DFT results

a shorted capacitor of polar (Pca21) HfO2 (001) between Ti-ended TiN(111) electrodes, 8 cation planes thick, rock-salt TiN strained to fit the film, abrupt single-domain model, polarization counted from cubic fluorite, with 1/2 F added for each outermost cation at its top interface by TASK on r²SCAN+rVV10 geometries (remark: not checked against measurements; such voltages were far off in lab checks, mostly with the wrong sign) → V_bi at D = 0 (top electron barrier minus bottom) -0.15 V